We ran MS-B86bl on bismuth iron oxide (BiFeO₃) (space group R3m, no. 160) and found that its net spin moment is 1.00 μB per atom. Experiment gives BiFeO3 (perovskite) a saturation moment per atom of 0.01 μB (in a saturating field, 5 K, weak ferromagnetism of canted antiferromagnet, epitaxial film, SQUID magnetometry).
We ran PBEsol on Mg4Zn3CdSe8 (space group C2) (+1.5% uniaxial strain along [001]) and found that its average electron effective mass is 0.14 m_e.
We ran PBEsol on C₃HfNTa₄ (space group Cm, no. 8) (+0.5% axial strain in the [100] direction) and found that its mean atomic volume is 12.1 Å³ per atom.
We ran r2SCAN on C₂FeY₂ (space group C2/m, no. 12) (under biaxial strain of -3% in the (001) plane) and found that its net spin moment is 0.22 μB per atom.